Simulation summary

At the DFT-r2SCAN level, Sc on Hf's site next to a vacancy of O in monoclinic HfO2 [P21/c] (charge -1, on the O site with 4 Hf at 2.14 to 2.25 Å, atom: O with 2 Hf at 2.02 to 2.10 Å and 1 Sc at 2.06 Å, 2.1 Å from the defect) (remark: the vacancy's electrons may be shared out unevenly) shows a ground-state Bader charge of O of -1.29 e and a Δq_Bader(O) relative to the pristine bulk of 0.00 e.